{"formula": "platinum digermanide", "case": "slab model of the (110) surface, about 11 Å thick, with Pd for the outermost Pt", "xc": "HSE06", "near-Fermi-level density of states (DOS, window half-width ≈ 0.2 eV) [states/eV per atom]": 0.252}
{"formula": "Mo3S3SeTe2", "sg": "Cm", "xc": "rVV10", "hole effective mass (harmonic mean over directions) [m₀]": 1.030, "modulus of rigidity (Hill average) [GPa]": 27.77, "Hill-averaged Young's modulus [GPa]": 69.89, "polycrystalline Poisson's ratio ν (Hill average)": 0.259}